OH-terminated amorphous SiO<sub>2</sub> (4.1 OH nm⁻²), reaction O-H* + Ru(EtCp)(dmpd) → O-Ru(EtCp)* + Hdmpd (Ru(EtCp)(dmpd) = (2,4-dimethylpentadienyl)(ethylcyclopentadienyl)ruthenium), 1.45 nm² supercell, gas pressure 10 Pa by transition-state theory on HSE06-D3(BJ)//r2SCAN+rVV10 (remark: not checked against measurements; one patch of a glass that a learned potential made; the slab has a lower form) → Arrhenius desorption energy E<sub>des</sub> of the gaseous product, T = 250 °C 1.54 eV, common logarithm of k<sub>des</sub> in s⁻¹ for the volatile product at 250 °C 4.8
O(2×2)/Ru(0001) surface with hcp-site O at 1/4 ML coverage, surface Ru atom (bonded to 9 Ru, and to Cl of the adsorbate; 1.2 Å below the adsorbate-free surface's top heavy atom; one of 3 alike) beside reacted GeCl4 (split into Cl2Ge (on O and Ru) and 2 × Cl (on Ru)), surface coverage 0.99 nm⁻² by r2SCAN ΔSCF on r2SCAN+rVV10 geometries (remark: its lab check passed, but had no case like this; other products may be lower) → BE(Ru 3d5/2) relative to the Fermi edge with single-line experimental calibration 279.68 eV, binding energy offset of the ruthenium 3d5/2 photoemission peak from the substrate's own peak -0.32 eV, Ru 3d5/2 initial-state shift vs. the substrate line -0.23 eV, final-state component of the Ru 3d5/2 CLS (referenced to the substrate line) -0.09 eV
atomic F adsorbed on fluorinated α-Al2O3(1-102), with 8.2 terminal F and 8.2 bridging F per nm², coverage of 0.82 nm⁻² by rev-vdW-DF2//r2SCAN+rVV10 (remark: not checked against measurements; the gap nearly closes, so it's sensitive to the cell and method; the clean slab may have lower forms; the surface is metastable, as it has a lower form; a bond of the surface opens) → E<sub>ad</sub> (negative values indicate attraction to the surface) -2.71 eV, adsorption energy with respect to 1/2 F<sub>2</sub>(g) -1.53 eV
diamond cubic Si in Fd-3m, N on Si's site next to Se on Si's site, charge +1 by DFT (r2SCAN) (remark: such values missed their lab check; one k-point can split like atoms by about 0.3 eV; the frozen core may make Si's shifts 10 to 20% too large) → average change in silicon 2p binding energy from its perfect-crystal value for 3 atoms 2.5 Å from the defect center (initial-state approximation) 1.07 eV, average change in silicon 2p binding energy from its perfect-crystal value for 3 atoms 3.3 Å from the defect center (initial-state approximation) 1.00 eV, average change in silicon 2p binding energy from its perfect-crystal value for 5 atoms 3.8 Å from the defect center (initial-state approximation) 0.38 eV, average change in silicon 2p binding energy from its perfect-crystal value for 3 atoms 4.6 Å from the defect center (initial-state approximation) 0.06 eV
hydroxylated m-HfO<sub>2</sub>(-111) slab with 2.3 singly coordinated and 2.3 bridge-bonded OH groups per nm² of surface, Si atom (in C8H11O2Si; bonded to 2 O and C, and to 2 O of the surface) of the adsorbed product of the step O-H* + SiPh(OMe)3 → O-SiPh(OMe)2* + MeOH, surface coverage 0.76 nm⁻² by r2SCAN on r2SCAN+rVV10 geometries (remark: the product may have lower forms) → Q<sub>Bader</sub> of Si (ground state) 3.12 e, Bader atomic charge q(Si) in the core-hole final state, hole charge counted 2.89 e, screening electrons gained by the adsorbate with the core hole (Bader count, which overstates charge transfer) 0.42
a free-standing (100) film of 6 cation layers cut from non-polar orthorhombic (Pbcn) Hf0.5Zr0.5O2, indexed on a 4.9 × 5.7 × 5.2 Å cell, Hf and Zr in alternate planes, at -1.5% biaxial strain, bare by r2SCAN+rVV10 (remark: not checked against measurements; it may have no barrier to the lower form; only metastable) → γ<sub>surf</sub> (mean of both faces, relative to the equally strained crystal) 2.32 J/m2, energy relative to the unstrained bulk monoclinic (P21/c) phase 832.6 meV per cation, energy relative to the most stable structure found for this film 143 meV per cation, magnitude of the vacuum-level step across the film 0.44 eV
GaInO<sub>4</sub>Zn in P2/m, no. 10, Pt dopant on a Ga site (Pt<sub>Ga</sub>), Ga and Zn ordered in rows, charge 0, spin 1/2, about Cs symmetry, nucleus: Ga with 5 O at 1.88 to 2.14 Å, 5.46 Å from the atom with the most spin by DD-PBE0 on HSE06 geometries → C<sub>Q</sub>(⁶⁹Ga) 7.12 MHz, Voronoi spin population of the atom 0.001 electrons
B-Ta2O5 in C2/c, Be on Ta's site by r2SCAN with HSE06 band edges (remark: a charge may not be stable; the host's gap is unsure; the carriers probably lie mostly on the host's atoms) → (2+/1+) CTL above the VBM 1.20 eV, (2+/1+) CTL below the CBM 3.54 eV, (1+/0) CTL above the VBM 1.43 eV, (1+/0) CTL below the CBM 3.31 eV
InP in F-43m, no. 216, uniaxial tension along [111] superimposed on a constant hydrostatic pressure of 8 GPa, other stress components relaxed, stress and strain relative to the hydrostatic state by DFT (r2SCAN) (remark: not checked against measurements) → ideal tensile strength σ<sub>ideal</sub> at the first Cauchy stress maximum 22.6 GPa, engineering tensile strain at peak stress 23.8 %
atomic H on N-precovered Mo(110) (6.8 N/nm²), lateral cell area: 1.75 nm² by rev-vdW-DF2 (remark: this method missed its lab check on clean surfaces; the clean surface's cell may differ in width) → ΔE<sub>ads</sub> relative to the clean surface (positive = weaker adsorption) 0.13 eV
amorphous In-Ga-Zn oxide (In:Ga:Zn = 1:3:2), In atom (bonded to 5 O; 3.46 Å from the defect) at interstitial H (charge -1; as H on metal; nearest metals Zn at 1.6 Å, Ga at 2.2 Å, Zn at 2.7 Å, Ga at 2.9 Å and In at 3.0 Å) by DFT (r2SCAN) (remark: such values missed their lab check, which had only other elements; a learned potential made the glass; usually not the lowest form at this charge) → ¹¹⁵In NQCC (C_Q) -293 MHz, electric-field-gradient (EFG) asymmetry η 0.84
single In interstitial in silicon-rich amorphous SiN:H with 13% H content, Fermi energy at midgap by HSE06 on r2SCAN geometries (remark: not checked against measurements; the glass is a bond-switching model) → energetically favoured charge state 1 e
Y–O bond cleavage in Y(OH)F(H<sub>2</sub>O)-OY(OH)<sub>2</sub>(H<sub>2</sub>O) (a cluster model of Y<sub>2</sub>O<sub>3</sub>) by HF<sub>2</sub>⁻ in aqueous solution, microsolvated by 3 extra waters, 1 mol/L etchant, metal binds the entering ligand first by ωB97M-V/SMD//B3LYP-D4 (remark: this method missed its lab check; rough, as its top isn't a saddle; the metal has fewer neighbors than in many solids, so may react far more easily than its film; the metal may hold too few waters; ωB97M-V's barriers on metals are below measured ones; forms with a further bridge, which can be much lower, were left out) → gas-phase ΔE<sub>el</sub> part of the activation Gibbs energy at 25 °C 32.2 kJ/mol, continuum solvation term of the activation Gibbs energy ΔG‡ at 25 °C 18.8 kJ/mol, vibrational zero-point term in the activation Gibbs energy at T = 25 °C -6.0 kJ/mol, thermal enthalpy part of the Gibbs energy barrier at 25 °C -2.0 kJ/mol, −TΔS‡ at 25 °C 3.0 kJ/mol
clean Pt(111), dicarbonyl(methylcyclopentadienyl)(nitrosyl)molybdenum adsorbed, 1.07 nm² supercell, gas pressure 10 Pa by transition-state theory on optB88-vdW//r2SCAN+rVV10 (remark: not checked against measurements; its electronic state is in doubt) → log10 of the equilibrium fractional coverage of the molecular (non-dissociated) precursor state at 250 °C, ignoring its reactions 0.0
Ir(111) with 3.9 O per nm² on its terrace, etch step *IrO + *O → IrO2(g) (the Ir is an adatom, and takes O from the terrace), 1.02 nm² cell by RPBE//r2SCAN+rVV10 (remark: not checked against measurements; the open-shell product is less sure) → ΔE<sub>r</sub> for forming the separated products 2.43 eV, product desorption energy 2.17 eV
beta-Ga<sub>2</sub>O<sub>3</sub> (C2/m) containing 3.2×10²¹ molybdenum atoms per cubic centimeter in place of 8.33% of its gallium atoms, charge-neutral periodic doping, site bonded to 6 oxygen atoms, cell fixed to the undoped r2SCAN lattice, no spin-orbit interaction by LAK on r2SCAN geometries (remark: not checked against measurements) → mean energy of the minority-spin Mo d level in the conduction band (above the valence band edge) 5.83 eV, bottom of the minority-spin Mo d level in the conduction band (above the valence band edge) 5.40 eV, top of the minority-spin Mo d level in the conduction band (above the valence band edge) 6.26 eV, occupancy of the minority-spin Mo d resonance in the conduction band 0.0 %, share on Mo of the minority-spin Mo d level in the conduction band 75 %
Ga<sub>2</sub>O<sub>3</sub> in the amorphous phase, Ga atom (bonded to 4 O; 3.73 Å from the defect) at an O vacancy (charge 0; the missing O was bonded to 3 Ga; nearest metals Ga at 1.3 Å, Ga at 1.8 Å, Ga at 1.9 Å, Ga at 3.2 Å and Ga at 3.4 Å) by DFT (r2SCAN) (remark: not checked against measurements; a learned potential made the glass; includes a lasting rearrangement of the glass; with the core hole its sign may differ) → Ga 1s XPS binding energy shift (initial-state approximation) referenced to the mean of all Ga sites in the defect-free film -0.55 eV, Ga 1s binding energy shift without final-state effects, relative to the same atom in the absence of the defect -0.39 eV
N on O's site in amorphous In-Ga oxide (In:Ga = 1:1), at an O site originally bonded to Ga at 1.83 Å, In at 2.09 Å, In at 2.10 Å by DFT (r2SCAN) (remark: a learned potential made the glass; not checked against measurements, and a related check on crystals missed; one site in one model) → reaction energy for filling the oxygen vacancy with ½N<sub>2</sub> (charge state 0 → -1, Fermi level at the CBM, negative if favorable) 0.39 eV, reaction energy for filling the oxygen vacancy with ½N<sub>2</sub> (charge state +2 → -1, Fermi level at the CBM, negative if favorable) 1.41 eV
gas-phase dissociation c-C4F7⁺ → c-C4F6⁺ + F, parent molecule: heptafluorocyclobutyl radical by ωB97M-V//ωB97X-D3(BJ) (remark: not checked against measurements) → dissociation energy at 0 K 3.17 eV
AlHF<sub>2</sub> adspecies on the Al termination of Al<sub>3</sub>Ta(110) by detailed balance with unit sticking on r2SCAN+rVV10//rev-vdW-DF2 (remark: the same calculation in rev-vdW-DF2 missed its lab check on binding energies) → log10(k<sub>des</sub>/s⁻¹) at 200 °C -7.5, log10(k<sub>des</sub>/s⁻¹) at 300 °C -3.2, log10(k<sub>des</sub>/s⁻¹) at 400 °C -0.2
bare W(110), tetrakis(dimethylamido)hafnium adsorbed on a full inhibitor layer of butylamine (bound by BuNH2 → C4H10N* + ½ H2; 6.1 per nm²), less one molecule per cell,, 1.48 nm² cell by rev-vdW-DF2//r2SCAN+rVV10 (remark: not checked against measurements) → energy change on adsorption of the intact molecule (negative if bound) -0.52 eV